Calculated properties

DFT (LDA) run on Ti5CN4 (C2/m, #12) finished: DOS near EF (about ±0.4 eV) = 0.369 states/eV per atom
DFT-PBEsol run on MnFe3Ni12 (P4/mmm, #123), Co on the Ni site (Co_Ni) (site 2 of 5), 4.17% Co finished: DOS near EF (about ±0.4 eV) = 0.877 states/eV per atom, spin polarisation near the Fermi level = -35.80 %, net magnetic moment of the simulation cell (spin only) = 38.79 Bohr magnetons, maximum site-projected spin moment = 2.990 Bohr magnetons
DFT-PBEsol run on Cs2TiPCl (P-6m2), As substituting for P, 1 in 7 finished: DOS near EF (about ±0.4 eV) = 0.562 states/eV per atom, spin polarisation near the Fermi level = 68.95 %, net magnetic moment of the simulation cell (spin only) = 13.29 Bohr magnetons, maximum site-projected spin moment = 1.080 Bohr magnetons
DFT-PBE run on TaNb3C4 (C2/m, #12), H on the C site (H_C) (next to 4 Nb and 2 Ta), 25% H finished: DOS near EF (about ±0.4 eV) = 0.312 states/eV per atom
optB86b-vdW run on rock-salt tin monophosphide (Fm-3m, #225), neutral vacancy on the P sublattice (V_P), 32-atom cell (remark: doubtful) finished: DOS near EF (about ±0.4 eV) = 0.391 states/eV per atom
DFT-PBEsol run on Co2ZrSi2 (I4/mmm), neutral Co vacancy, 25-atom cell finished: DOS near EF (about ±0.4 eV) = 0.567 states/eV per atom
DFT-PBEsol run on Ag5CuSn2 (Pm, #6), Sb on the Sn site (Sb_Sn) (site 2 of 2), 1 in 8 finished: DOS near EF (about ±0.4 eV) = 0.271 states/eV per atom
DFT-PBEsol run on silicon-II finished: DOS near EF (about ±0.4 eV) = 0.392 states/eV per atom
DFT (r2SCAN) run on Si2GeSn (P3m1, #156) finished: DOS near EF (about ±0.4 eV) = 0.058 states/eV per atom
DFT-PBEsol run on Eu2AgCuP2 (P-6m2, #187) finished: DOS near EF (about ±0.4 eV) = 1.167 states/eV per atom, spin polarisation near the Fermi level = 81.36 %, maximum site-projected spin moment = 6.548 Bohr magnetons
DFT-PBE run on TiAl (titanium aluminide) (P-6m2, #187), neutral vacancy on the Al sublattice (V_Al), 36-atom cell finished: DOS near EF (about ±0.4 eV) = 1.129 states/eV per atom
PBE+rVV10L run on Al2Cu (P-3m1, #164), Ag on the Cu site (Ag_Cu), under +2% of biaxial strain in the (0001) plane ({111} on the underlying cubic axes), 1 in 9 finished: DOS near EF (about ±0.4 eV) = 0.297 states/eV per atom
TPSS run on NiAs-type PtSn, Ag on the Pt site (Ag_Pt), 6.25% Ag finished: DOS near EF (about ±0.4 eV) = 0.389 states/eV per atom
DFT-PBE run on Sr3ZrTiRuO9 (P3m1) finished: DOS near EF (about ±0.4 eV) = 0.198 states/eV per atom, spin polarisation near the Fermi level = -64.33 %, maximum site-projected spin moment = 1.382 Bohr magnetons
rev-vdW-DF2 run on SnGe (P3m1, #156), neutral vacancy on the Sn sublattice (V_Sn) (site 2 of 4), 32-atom cell finished: DOS near EF (about ±0.4 eV) = 0.323 states/eV per atom
DFT (LDA) run on SnGeSi5C5 (Cm) finished: DOS near EF (about ±0.4 eV) = 0.148 states/eV per atom
DFT (r2SCAN) run on WPtPd (Imm2, #44), neutral antisite Pd on the W sublattice (Pd_W), under -1.2% of biaxial strain in the (001) plane (on the ordered crystal's own axes), 27-atom cell finished: DOS near EF (about ±0.4 eV) = 0.593 states/eV per atom
MS2 run on MoSiAs (P4/nmm, #129), Ge on the Si site (Ge_Si), 1 in 8 finished: DOS near EF (about ±0.4 eV) = 0.511 states/eV per atom
DFT (r2SCAN) run on SrSnP (P4/nmm, #129), Sb on the Sn site (Sb_Sn), 12.5% Sb finished: DOS near EF (about ±0.4 eV) = 0.251 states/eV per atom
r²SCAN+rVV10 run on KNi2In9 (P6/mmm, #191) finished: DOS near EF (about ±0.4 eV) = 0.310 states/eV per atom
RPBE run on Co9S8 (I4/mmm) finished: DOS near EF (about ±0.4 eV) = 0.455 states/eV per atom
DFT (r2SCAN) run on Ru5Pt3 (Pmm2, #25), neutral vacancy on the Ru sublattice (V_Ru) (site 1 of 5), 32-atom cell finished: DOS near EF (about ±0.4 eV) = 1.146 states/eV per atom
DFT-PBE run on CoAl5 (P2/m, #10), under +2% of biaxial strain in the (001) plane ({111} on the underlying cubic axes) finished: DOS near EF (about ±0.4 eV) = 0.427 states/eV per atom
r²SCAN+rVV10 run on Pt5S3Se7 (P3m1), Br substituting for Se (site 5 of 7), 14.3% Br finished: DOS near EF (about ±0.4 eV) = 0.282 states/eV per atom